SnSiP$_2$ (space group I$\bar{4}$2d, No. 122), on the lattice of ZnSiP2
functional: HSE06
N(E) within ~0.2 eV of E$_F$: 0.457 states/eV per atom

La$_2$TiGeO$_7$ (space group Cmc2$_1$, No. 36), +1.5% shear strain between [001] and [100]
functional: MACE-MPA-0 (machine-learned potential)
strain energy per atom: 0.872 meV per atom
τ: 1.446 GPa

V$_2$MoSe$_6$ (space group P1, No. 1), Cm order
functional: PBEsol+DMFT
largest lasting magnetic moment of any d shell in the paramagnetic regime: 0.331 Bohr magnetons
largest instantaneous d-shell moment m$_{inst}$: 1.857 Bohr magnetons
quasi-particle mass in units of the bare band mass: 1.267

Nb4VRh5 (space group P4/mmm)
functional: PET-OMat-S (machine-learned potential)
Voigt–Reuss–Hill shear modulus: 74.81 GPa
modulus of elasticity (Hill average): 200.7 GPa
elastic constant C$_{11}$: 338.0 GPa
elastic constant C$_{12}$: 110.0 GPa
elastic constant C$_{13}$: 170.7 GPa
elastic constant C$_{33}$: 321.4 GPa

Zr3TiC2Ga2 (space group P3m1), on the lattice of Zr3TiC2Sn2
functional: HISS+SOC
N(E) within ~0.2 eV of E$_F$: 0.240 states/eV per atom

LiNbO3-type ZnGeO3 (space group R3c), -0.8% biaxial strain in the (11-20) plane
functional: PBEsol
strong-absorption edge at α = 10 × 10⁴ cm⁻¹: 3.557 eV
reflectivity R(λ = 589 nm): 15.56 %
589 nm refractive index: 2.303
Im(ñ) at 589 nm: 0.017
193 nm refractive index: 2.296
Im(ñ) at 193 nm: 0.680

Hf$_4$TeSe$_3$ (space group Cc, No. 9), Cc order with 50% unlike pairs
functional: PET-MAD-S 1.6 (machine-learned potential)
formation energy from the elements: -1.10 eV atom⁻¹

ScMnGe (space group Pnma)
functional: PBEsol
remark: not the ground state
N(E) within ~0.4 eV of E$_F$: 0.899 states/eV per atom
electron spin polarization in an energy window around E$_F$: -21.71 %
Voigt–Reuss–Hill shear modulus: 53.24 GPa
modulus of elasticity (Hill average): 136.2 GPa
maximum spin magnetic moment on a single atom: 2.233 Bohr magnetons
ΔE (vs. P$\bar{6}$2m phase): 32.46 meV per atom

Hf5Cr (space group Cmmm)
functional: LAK
N(E) within ~0.2 eV of E$_F$: 1.030 states/eV per atom

NbFe2Co8 (space group C2/m), +5.4% shear strain between [010] and [100]
functional: r2SCAN
magnetic moment: 1.56 μB/atom

C$_5$H$_8$NO$_3$PS (space group P2$_1$/c, No. 14)
functional: DD-RSH-CAM
theoretical direct band gap: 5.809 eV

Pb$_4$N$_2$HCl (space group R$\bar{3}$m, No. 166)
functional: PET-OMAD-S (machine-learned potential)
remark: without LO-TO splitting
highest-frequency Γ mode without LO–TO splitting: 492 cm-1

ReAu3Cu (space group C2/c), -1% biaxial strain in the (100) plane
functional: r2SCAN
theoretical band gap E$_g$: 0.00 eV

BaFeMnP2 (space group I-4m2)
functional: MACE-MPA-0 (machine-learned potential)
formation energy from the elements: -0.80 eV atom⁻¹

CaNiN (space group P4/mmm, No. 123)
functional: r2SCAN
elastic constant C$_{13}$: 34.57 GPa
elastic constant C$_{33}$: 518.0 GPa
elastic constant C$_{44}$: 30.18 GPa
Poisson's ratio from the Hill-averaged bulk and shear moduli: 0.271
longitudinal acoustic velocity (polycrystalline average): 6.690 km s⁻¹
transverse wave speed c$_T$ in a polycrystalline solid: 3.750 km s⁻¹

VCr$_2$GaB$_4$ (space group Pmmm, No. 47)
functional: PBEsol
elastic-constant Debye temperature T$_D$: 795.2 K

C49 ZrSi$_2$, +0.75% uniaxial strain along [100]
functional: MVS
reflectivity R(λ = 589 nm): 51.95 %
589 nm refractive index: 4.074
Im(ñ) at 589 nm: 2.859
193 nm refractive index: 1.914
Im(ñ) at 193 nm: 2.790
expt.: unstrained ZrSi2 (Cmcm): refractive index 3.544

cubic double perovskite Ba$_2$ZnWO$_6$
functional: r2SCAN
theoretical band gap E$_g$: 3.40 eV

Ga$_5$InP$_4$Sb$_2$ (space group P3m1, No. 156)
functional: r2SCAN
volume per atom: 23.9 Å^3/atom

Ba3CaS4 (space group Pmma)
functional: SevenNet-l3i5 (machine-learned potential)
volume per atom: 31.5 Å^3/atom

V$_5$Pt$_3$ (space group P$\bar{4}$m2, No. 115)
functional: PET-MAD-S 1.6 (machine-learned potential)
remark: without LO-TO splitting
highest-frequency Γ mode without LO–TO splitting: 313 cm-1

RbBaRhF$_6$ (space group F$\bar{4}$3m, No. 216)
functional: PBEsol+DMFT
largest lasting magnetic moment of any d shell in the paramagnetic regime: 0.000 Bohr magnetons
largest instantaneous d-shell moment m$_{inst}$: 0.808 Bohr magnetons

ZnH12TeO9 (space group R3)
functional: GW (G₀W₀@HSE06)
theoretical band gap E$_g$: 7.03 eV

SnGe$_3$Si$_6$ (space group I$\bar{4}$m2, No. 119)
functional: GFN1-xTB (tight binding)
lowest ω$_{opt}$(Γ) (< 0 if imaginary): 43.97 cm-1